{"compound": "TaNbN2", "space_group": "P3m1", "system": "at 10 GPa", "method": "DFT-LDA", "density of electronic states g(E) within roughly 0.4 eV on either side of the Fermi level [states/eV per atom]": 0.303}
{"compound": "AuMn", "space_group": "Pm-3m", "system": "keeping the MnHg lattice", "method": "DFT (PBE)", "density of electronic states g(E) within roughly 0.4 eV on either side of the Fermi level [states/eV per atom]": 0.600, "largest local magnetic moment (spin contribution) [μB]": 4.043, "lab value": "unstrained AuMn (body-centred tetragonal, c/a < 1, P4/mmm): ordered moment = 4.2 μB (for Mn)"}
{"compound": "AgSbOTe", "space_group": "P3m1", "method": "DFT (PBE)", "density of electronic states g(E) within roughly 0.4 eV on either side of the Fermi level [states/eV per atom]": 0.403}
{"compound": "Au4Cu2Pd3Sn3", "space_group": "P3m1", "method": "DFT (PBE)", "density of electronic states g(E) within roughly 0.4 eV on either side of the Fermi level [states/eV per atom]": 0.531}